MnOs [P-6m2]; r²SCAN; lead of the lowest order, collinear or not, over parallel spins 282 meV per magnetic atom
D022 Pt3V; r²SCAN; lead of the lowest order, collinear or not, over parallel spins 21 meV per magnetic atom